Computed values

1. orthorhombic Au1 Cs1 Pb1 Te2 (space group Cmme): SevenNet-0 (machine-learned potential) volume 42.0 Å^3/atom